First-principles data

Calculations on a sheet of rhombohedral graphite (C) (space group R-3m) (3 layers) with r2SCAN+rVV10 yield a cleavage energy Ecl of 0.44 J/m².
Calculations on VTaC2 (space group P-6) with DFT-PBEsol yield a unit cell dimension a of 4.988 angstrom, a lattice constant c of 5.828 angstrom, a theoretical density of 10.15 g/cm^3, an average distance from each atom to its closest neighbor of 2.059 angstrom and a mean nearest-neighbour (NN) distance of vanadium for a coordination number of 6 of 2.057 angstrom.
Calculations on CsTlClI(110) (space group P4mm) (3.4 Å film) with DFT-r2SCAN yield a conduction band minimum below the vacuum level of 1.84 eV.
With PBE+D3(BJ), we obtain for Mg2Br3Cl (space group Cm) an incompressibility of 20 GPa.
Calculations on a (110) film of AlN (about 9 Å thick) with DFT-PBE yield a computed Eg of 1.05 eV.
With PBE+D3(BJ), we obtain for a sheet of MoSTe (space group Cm) (1 layer) a conduction band minimum below the vacuum level of 3.90 eV.
With PET-OMat-S (machine-learned potential), we obtain for YSc3AlInN6 (space group Pmm2) an atomic volume of 11.9 Å3/atom.
With DFT-PBE, we obtain for a (10-10) film of ZnS (zinc monosulfide) (about 10 Å thick, with Te for the outermost S) a computed minimum direct energy gap of 0.838 eV.
Calculations on TiTaCoAl3(010) (space group Amm2) (5.5 Å film) with MACE-MPA-0 (machine-learned potential) yield a surface energy per unit area of 1.91 J/m².
With DFT-r2SCAN, we obtain for HfZrAl6 (space group Cmcm) an atomic volume of 17.0 Å3/atom.
Calculations on neutral Cu at an interstitial site (Cu_i) in tetragonal AISe (32-atom cell) with DFT-r2SCAN yield a largest displacement of a host atom of 0.220 angstrom.
Calculations on TlBiF4 (space group P-42_1m) with SevenNet-0 (machine-learned potential) yield an atomic volume of 22.8 Å3/atom.
With DFT-r2SCAN, we obtain for a (110) film of Cu (copper) (about 11 Å thick, with Sb for the outermost Cu) a work function φ of 4.06 eV.
Calculations on a neutral vacant H site (Va_H) in cubic perovskite barium lithium hydride (40-atom cell) with DFT-HSE06 yield a computed widest gap in the density of states around EF of 1.791 eV, a computed E_LUMO − E_HOMO of 0.758 eV, a total magnetization of the cell of 1 μB and a largest local spin magnetic moment μ_spin of 0.028 μB.
Calculations on substitutional W on the Li site (W_Li) in LiNiZn2 (space group Fm-3m) (12.5% W) with DFT-PBEsol yield a unit cell dimension a of 5.798 angstrom, an average distance from the dopant site to its 8 nearest neighbors of 2.621 angstrom and a relative variation of the volume per atom of 0.876 %.
Calculations on Ni2GeSi(010) (space group Pmc2_1) (17.2 Å film) with revPBE yield an electronic density of states near the Fermi level (within about 0.2 eV) of 0.443 states/eV per atom.
Calculations on a sheet of Ge2Bi2Se5 (space group P-3m1) (1 layer) with DFT (LDA) yield a valence band maximum below the vacuum level of 5.70 eV.
Calculations on a neutral vacant Al site (Va_Al) in cubic Laves phase cerium dialuminide (24-atom cell) with DFT-PBEsol yield an electronic density of states near the Fermi level (within about 0.4 eV) of 1.948 states/eV per atom, a degree of spin polarisation around EF of 42.84 %, a total magnetization of the cell of 6.053 μB and a largest local spin magnetic moment μ_spin of 0.647 μB.
With rev-vdW-DF2, we obtain for CaCuP(11-20) (space group P6_3/mmc) (4.0 Å film) a computed minimum direct energy gap of 0.864 eV.
With HSE06@PBE, we obtain for β-NaFeO2-type zinc germanium dinitride(100) (8.3 Å film) a valence band maximum below the vacuum level of 6.45 eV.
With HSE06@PBE, we obtain for the (001) surface of ZrS2 (space group P21/c) (6.2 Å film) a conduction band minimum below the vacuum level of 4.80 eV.
Calculations on NbNiSi(110) (space group F-43m) (9.9 Å film) with DFT-r2SCAN (remark: doubtful: it includes the strain energy of another functional's geometry) yield a surface energy per unit area of 1.85 J/m².
Calculations on C16 Zr2Ni (space group I4/mcm) with DFT (LDA) yield an electronic density of states near the Fermi level (within about 0.4 eV) of 1.170 states/eV per atom.
Calculations on the (11-20) surface of SnGe2SeTe2 (space group P3m1) (6.3 Å film) with HSE06@PBE yield a computed Eg of 1.15 eV.